First-principles data

When the gas-phase dissociative electron attachment e⁻ + NbHEt4 → NbEt4⁻ (rearranged) + H is calculated with PBE0-D3(BJ)//ωB97X-D3(BJ) (remark: not checked against measurements), the thermochemical threshold energy at 0 K is 1.53 eV.
We ran PBEsol on HSE06 geometries on a nearest-neighbor Ba_{Hf}–W_{Hf} pair in monoclinic HfO2 (space group P2_1/c, no. 14) (charge +1, spin 1/2, about C1 symmetry, nucleus: Hf with 8 O at 2.02 to 2.88 Å, 2.17 Å from the atom with the most spin) (remark: a lower, rearranged state exists) and found that its net spin on the atom (in its Voronoi cell) is -0.006 electrons.
We ran DFT (PBEsol) on the band of the Se-H stretch of weakly hydrogen-bonded SeH bonded to Si (one mode per cell) at the reacting site after the step H2Se(g) → SeH* + H* (at the two atoms of one dimer (bare Si and bare Si)) on otherwise Cl-passivated Si(001)-(2×1) surface (2.4 nm² supercell) (remark: not checked against measurements; the product may have lower forms; rough, from few k-points) and found that its infrared intensity (per cell, summed over both in-plane directions) is 110 km/mol.
We ran rev-vdW-DF2 on an ordered monolayer of the phosphonic acid C7H9O3P (R-PO(OH)2 → RPO3H* + H*, R = benzyl, H* on a surface anion) on unfunctionalized GaN(10-10) (packing density 3.04 molecules/nm², 1 per supercell) (remark: this kind of calculation missed its lab check; such tilts were far too large; protons moved, so the layer isn't quite the equation's product) and found that its tilt of the tails from the surface normal is 65 degrees.
When an intermediate of the gas-phase ligand exchange Ru(Me-amd)2(CO)2 + AlCl3 → Ru(Me-amd)Cl(CO)2 + Al(Me-amd)Cl2 (singlet, with both the old and the new bonds; Me-amd: N,N'-dimethylacetamidinate) is calculated with PW6B95-D3(BJ)//ωB97X-D3(BJ) (remark: not checked against measurements), the enthalpy at 298 K relative to the separated reactants is -185.7 kJ/mol.
When an O atom (neighbours Zn at 1.83 Å (which has 3 O), Zn at 1.96 Å (4 O), Zn at 2.02 Å (4 O), In at 2.40 Å (6 O); 2.82 Å from the defect) at an O vacancy (charge +2; the missing O was bonded to 1 Ga and 3 Zn; nearest metals Zn at 2.2 Å, Ga at 2.2 Å, Zn at 2.2 Å, Zn at 2.6 Å and Ga at 3.2 Å) in amorphous multicomponent oxide with In, Ga and Zn cations in a mole ratio of 2:1:3 is calculated with LAK on r2SCAN geometries (remark: such values missed their lab check; a learned potential made the glass; includes a lasting rearrangement of the glass), the quadrupole coupling C_Q of ¹⁷O is 1.67 MHz and the field-gradient asymmetry η is 0.19.
When Au_{i} in ordered Mg0.75Cd0.25Te (space group P-43m, no. 215) (atomically ordered alloy, growth limit most favourable to defect formation, gold chemical potential of 0 eV measured from the element) is calculated with r2SCAN+rVV10 with HSE06 band edges (remark: a lower state may be missing; not checked against measurements), the formation energy with Fermi level at valence band top (charge +2) is 0.32 eV, the formation energy with Fermi level at valence band top (charge +1) is -0.21 eV, the formation energy with Fermi level at valence band top (charge 0) is 1.88 eV, the formation energy with Fermi level at valence band top (charge -1) is 3.73 eV and the formation energy with Fermi level in mid gap is 1.16 eV.
When the reaction O-Zr(NMe2)3* + H2O → O-Zr(NMe2)2(OH)* + HNMe2 (co-reactant's ligand exchange; following O-H* + Zr(NMe2)4 → O-Zr(NMe2)3* + HNMe2; the grafted Zr is bonded to two O and one OH of the surface) on hydroxylated monoclinic ZrO2 (001) with a bridging OH density of 7.5 nm⁻² (1.07 nm² surface cell) is calculated with r2SCAN+rVV10, the length of the new Zr-O bond in the product is 1.96 Å.
When an O atom (bonded to 3 Hf at 1.95 to 2.24 Å; 5.6 Å into the amorphous HfO2 from the interface) in a stack of amorphous HfO2/amorphous InGaZn4O7 heterostructure is calculated with r2SCAN ΔSCF on HSE06 geometries (remark: atoms' shifts narrowly missed their lab check; one small model of the interface), the core-level O 1s binding-energy shift (relative to the mean line inside the amorphous HfO2) is 0.35 eV.
We ran PBEsol on HSE06 geometries on Pd_{Ga} in GaP (charge 0, spin 3/2, about Td symmetry, nucleus: Ga with 4 P at 2.36 to 2.37 Å, 3.84 Å from the atom with the most spin, mean of 12 alike) (remark: the ground state is unsure) and found that its net spin on the atom (in its Voronoi cell) is 0.023 electrons.
When the band of the antisymmetric Hf-Cl stretch of Cl bonded to Hf (one mode per cell) at the reacting site after the step Zn-O-H* + HfCl4 → Zn-O-HfCl3* + HCl (earlier: ZnMe2 binds at O-H and loses Me as CH4, then H2O replaces the grafted group's Me with OH, releasing CH4) on α-cristobalite SiO2(101) with 4.9 single silanols per nm² (1.6 nm² cell) is calculated with DFT (PBEsol) (remark: not checked against measurements; the product may have lower forms; less sure, as it couples to atoms that were held), the infrared intensity (per cell, field normal to the surface) is 42 km/mol.
We ran optB88-vdW//rev-vdW-DF2 on HfBr4 on the Hf/N-terminated (100) surface of HfN (remark: the same calculation in rev-vdW-DF2 missed its lab check) and found that its adsorption energy (negative if bound) is -4.65 eV and its formation energy (against Hf(s), HBr(g) and H2(g)) is -10.45 eV.
When the removal of one surface atom as RhBr3(g) on rhodium (111) surface, bare before adsorption, with 4.0 × 10¹⁴ Br atoms/cm² adsorbed (surface unit cell of 0.75 nm²) is calculated with RPBE//r2SCAN+rVV10 (remark: not checked against measurements; an upper bound; its electronic state is in doubt; r2SCAN+rVV10's magnetism here may be an artefact), the removal energy (at the easiest site found, with any ligands taken from the surface) is 5.84 eV.
We ran optB88-vdW//rev-vdW-DF2 on the cleavage of Al(CH3)3Cl* into Al(CH3)3* and Cl* on the Al/Cu-terminated (101) surface of θ-phase CuAl2 (remark: this method puts whole depositions too far uphill) and found that its reaction energy (each species adsorbed separately) is -0.24 eV.
When the etch step (*Ge)2(*GeCl)SiCl + H(g) → (*Ge)2SiHCl + *GeCl• (H• breaking the Si-Ge dimer bond, from the Si side) on Si0.5Ge0.5(100)-(2×1), with one Cl on each dimer atom (at a site with one Si that starts bonded to Cl at 2.04, Ge at 2.38, Ge at 2.39 and Ge at 2.46 Å, whose 2.46 Å bond breaks, 1.22 nm² cell) is calculated with r2SCAN+rVV10 (remark: this method missed its lab check on barriers; for an etchant aimed at that atom, though a free one may go elsewhere; no saddle was found; one random arrangement of the alloy; semilocal DFT tends to lower or remove radicals' barriers), the activation barrier (from the start of the path) is 0.00 eV.
When a free-standing Hf0.5Zr0.5O2 slab (parent phase: tetragonal P42/nmc, orientation: (101), cation layers: 6) (hkl in the 3.6 × 3.6 × 5.2 Å setting, alternating-plane Hf/Zr ordering, unpassivated, 2 Ga-substituted Hf sites and 1 O vacancy per 45 Å² cell, dopants in the first cation layer from the surface) is calculated with one-shot HSE06 on r2SCAN+rVV10 orbitals and geometries (remark: not checked against measurements; the doped film is only metastable), the solution energy (taking up β-Ga2O3 and giving off monoclinic HfO2) is 0.123 eV per Ga.